* Ag5Cu4 (space group Fmm2), (010) surface, 5.9 Å film: HSE06 hybrid DFT density of electronic states g(E) within roughly 0.2 eV on either side of the Fermi level 0.298 states/eV per atom